Simulation summary

CoCu3 (Cmmm); AM05; mean density of states in a window of roughly ±0.2 eV centred on E$_F$ 0.701 states/eV per atom; near-E$_F$ spin polarization -52.32 %; max. atomic spin moment m$_s$ 1.451 μ_B
CoSBr (Pmmn, no. 59); DFT (PBEsol); mean density of states in a window of roughly ±0.2 eV centred on E$_F$ 0.288 states/eV per atom